## Cd2Pb2SSe3 (P3m1)
r2SCAN meta-GGA results
remark: doubtful
electron band mass: 0.60 mₑ

## KAlPH (P6_3mc)
PET-OMat-S (machine-learned potential) results
remark: without LO-TO splitting
highest optical phonon frequency at Γ: 1641 1/cm

## BaInP (P3m1)
PET-OMAD-S (machine-learned potential) results
minimum optical phonon frequency ω_min at the Γ point (imaginary modes negative): 92.33 1/cm

## ScZn3GaSe6 (R3m)
r2SCAN+D3(BJ) results
remark: without LO-TO splitting
highest optical phonon frequency at Γ: 302 1/cm

## MgAl2SnO6 (R3)
DFT (PBEsol) results
C13: 97.75 GPa
C33: 315.7 GPa
C44: 102.3 GPa
ν_H: 0.259
longitudinal acoustic velocity (polycrystalline average): 8.249 km/s
polycrystalline transverse sound velocity: 4.707 km/s

## TiCu3 (P4/mmm)
DFT-LDA results
remark: doubtful
V/N: 12.4 Å3/atom

## CsK2Rb2F5 (C2/m), -1% [001] uniaxial strain
PET-OMat-S (machine-learned potential) results
V/N: 23.0 Å3/atom

## PbSn (R-3m), -2% [1-100] uniaxial strain
PET-OMat-S (machine-learned potential) results
E_strain: 1.521 meV atom⁻¹
tension-positive uniaxial stress: -0.634 GPa